When rhombohedral BaTiO3 in R3m is calculated with MS-B86bl, the calculated VBM–CBM gap is 2.55 eV. In experiments on BaTiO3 (P4mm), the band gap is 3.3 eV (n-type).
When Ag4Pt in R-3m is calculated with AM05, the calculated VBM–CBM gap is 0.00 eV.